Simulation summary

formula; symmetry; case; functional; remark; result; experiment
Zr₄C₂NO; P1̄, No. 2; -; DFT-r2SCAN; -; "average DOS within approximately ±0.4 eV of the Fermi level 0.264 states/eV per atom; energy relative to the ordered Cmmm structure -11.58 meV/atom"; -
CrPt6In; P4/mmm; -; DFT-PBEsol; -; "lattice parameter along the a axis 3.922 Å; cell length c 7.877 Å; theoretical density 18.33 g/cm^3; mean nearest-neighbour distance 2.724 Å"; -
La2PdAs2; P63/mmc; +1% biaxial strain in the (0001) plane; DFT-HSE06; -; average DOS within approximately ±0.2 eV of the Fermi level 0.103 states/eV per atom; -
Li₂GeTe₃; Cm, No. 8; atomic ordering with Cm symmetry; PBEsol+D3(BJ); doubtful: it includes the strain energy of another functional's geometry; formation enthalpy -0.41 eV per atom; -
In2O3; Cmc21; -; r2SCAN+rVV10; -; m_e* 0.29 mₑ; In2O3 (Ia-3): electron mass 0.3 m_e (crystalline)
Cu₂HfSSe₂; C2/m, No. 12; uniaxially strained by +1.2% along [010]; DFT-r2SCAN; -; volume 20.2 Å³ per atom; -
Ti₄GaC₂O; P6̄m2, No. 187; -; DFT-r2SCAN; -; bulk modulus 185 GPa; -
C₁₀F₄N₄S₄; P2₁/c, No. 14; -; r2SCAN+D3(BJ); without LO-TO splitting; highest Γ-point phonon frequency 1607 cm-1; -
TiSb₃P; Pm, No. 6; -; DFT-HSE06; -; average DOS within approximately ±0.2 eV of the Fermi level 0.439 states/eV per atom; -
ordered PbMo₀.₅W₀.₅O₄; I4̄, No. 82; in the Ba₂MoWO₈ lattice; DFT-HSE06; -; m_e* 1.02 mₑ; -
RbTiPO5; Pna21; at 10 GPa; DFT-r2SCAN; without LO-TO splitting; highest Γ-point phonon frequency 1175 cm-1; -
Sn₂O; P4₂/mnm, No. 136; -; HISS; -; volume 21.4 Å³ per atom; -
CaCo₂O₃; Cmmm, No. 65; -; r2SCAN+rVV10; -; magnetic moment 0.60 μ_B/atom; -
In₇Te; Fm3̄m, No. 225; uniaxially strained by -1.5% along [110]; DFT-HSE06; -; calculated VBM–CBM gap 0.00 eV; -
C4H2N10O7; Pc; at 6 GPa; rVV10; -; "maximum first-shell bond length around carbon 1.438 Å; ΔV/V_0 -15.86 %"; -
FeSCl; C2/m, No. 12; -; rev-vdW-DF2; -; "average DOS within approximately ±0.2 eV of the Fermi level 0.488 states/eV per atom; spin polarisation in the vicinity of the Fermi level -3.97 %; max. atomic spin moment m_s 1.045 μ_B"; -